DFT results

When the V_Ti–P complex in titanium monosilicide (TiSi) (Pnma, #62) (2 Si and 6 Ti around P, after a single Si atom has migrated from its regular site to one normally occupied by Ti) is calculated with r2SCAN+rVV10 on rescaled r2SCAN geometries (remark: not checked against measurements), the vacancy trapping energy of interstitial phosphorus neglecting zero-point energy (positive when trapping is favorable) is 2.90 eV and the zero-point-corrected vacancy binding energy E$_{bind}$ of interstitial P (ZPE from r2SCAN, positive when binding is favorable) is 2.91 eV.